With r2SCAN+rVV10 and r2SCAN, we obtain for ordered Ba₀.₅Sr₀.₅Te₀.₅Se₀.₅ [R3m] an elastic constant C11 of 66.8 GPa, an elastic constant C12 of 20.2 GPa, an elastic constant C13 of 27.9 GPa, an elastic constant C33 of 60.7 GPa, an elastic constant C44 of 32.1 GPa and an elastic constant C14 of 10.8 GPa.

With PBEsol+U, we obtain for copper pyrovanadate [Fdd2] an elastic constant C11 of 65.1 GPa, an elastic constant C12 of 59.6 GPa, an elastic constant C13 of 77.2 GPa, an elastic constant C22 of 91.9 GPa, an elastic constant C23 of 74.4 GPa and an elastic constant C33 of 203 GPa.

With r2SCAN+rVV10 and r2SCAN, we obtain for selenium disulfide [C2] an elastic constant C44 of 8.6 GPa, an elastic constant C55 of 23.9 GPa, an elastic constant C66 of 3.4 GPa, an elastic constant C15 of -9.9 GPa, an elastic constant C25 of 2.1 GPa and an elastic constant C35 of -32.9 GPa.

With DFT (r2SCAN), we obtain for the cesium lithium vanadium oxide Cs₂LiVO₄ [Cmc2₁] an elastic constant C44 of 5.5 GPa, an elastic constant C55 of 6.2 GPa and an elastic constant C66 of 11.0 GPa.

With r2SCAN+rVV10 and r2SCAN, we obtain for ordered Mg₀.₂₅Hg₀.₇₅Te [P4̄3m] an elastic constant C11 of 51.9 GPa, an elastic constant C12 of 37.0 GPa and an elastic constant C44 of 19.0 GPa.

With r2SCAN+rVV10 and r2SCAN, we obtain for the lead tin telluride PbSnTe₂ [R3m] an elastic constant C11 of 55.8 GPa, an elastic constant C12 of 23.4 GPa, an elastic constant C13 of 17.8 GPa, an elastic constant C33 of 38.8 GPa, an elastic constant C44 of 14.7 GPa and an elastic constant C14 of -5.5 GPa.

With DFT (r2SCAN), we obtain for Zn2GeSe4 [I-42m] an elastic constant C11 of 60.9 GPa, an elastic constant C12 of 22.3 GPa, an elastic constant C13 of 35.3 GPa, an elastic constant C33 of 62.8 GPa, an elastic constant C44 of 36.3 GPa and an elastic constant C66 of 27.2 GPa.

With r2SCAN+rVV10 and r2SCAN, we obtain for CdMg₂SeS₂ [Cmc2₁] an elastic constant C11 of 84.1 GPa, an elastic constant C12 of 49.3 GPa, an elastic constant C13 of 42.5 GPa, an elastic constant C22 of 83.0 GPa, an elastic constant C23 of 42.2 GPa and an elastic constant C33 of 88.4 GPa.

With DFT (r2SCAN), we obtain for russellite bismuth tungstate an elastic constant C44 of 56.4 GPa, an elastic constant C55 of 39.0 GPa and an elastic constant C66 of 70.4 GPa.

With DFT (r2SCAN), we obtain for rhombohedral silver tantalate [R3c] an elastic constant C11 of 294 GPa, an elastic constant C12 of 115 GPa, an elastic constant C13 of 139 GPa, an elastic constant C33 of 279 GPa, an elastic constant C44 of 67.7 GPa and an elastic constant C14 of -18.5 GPa.

Calculations on AgPN₂ [I4̄2d] with DFT (r2SCAN) yield an elastic constant C11 of 312 GPa, an elastic constant C12 of 118 GPa, an elastic constant C13 of 163 GPa, an elastic constant C33 of 275 GPa, an elastic constant C44 of 112 GPa and an elastic constant C66 of 82.0 GPa.

With r2SCAN+U and HSE06, we obtain for Ca₂Mn₂Si₄O₁₁(OH)₄·2H₂O [C2] an elastic constant C46 of 0.0 GPa.

With r2SCAN+U and HSE06, we obtain for Cu₈Fe₂O₂₁P₄ [C2] an elastic constant C44 of 57.5 GPa, an elastic constant C55 of 60.0 GPa, an elastic constant C66 of 49.4 GPa, an elastic constant C15 of -16.9 GPa, an elastic constant C25 of -9.9 GPa and an elastic constant C35 of -8.6 GPa.

With r2SCAN+rVV10 and r2SCAN, we obtain for BaSe₂S [P4̄2₁m] an elastic constant C11 of 57.1 GPa, an elastic constant C12 of 34.9 GPa, an elastic constant C13 of 22.3 GPa, an elastic constant C33 of 59.5 GPa, an elastic constant C44 of 24.7 GPa and an elastic constant C66 of 36.1 GPa.

With DFT (r2SCAN), we obtain for Nowotny–Juza lithium zinc phosphide an elastic constant C11 of 139 GPa, an elastic constant C12 of 35.9 GPa and an elastic constant C44 of 61.4 GPa.

With DFT (r2SCAN), we obtain for CdGeAsP [Cc] an elastic constant C46 of -0.3 GPa.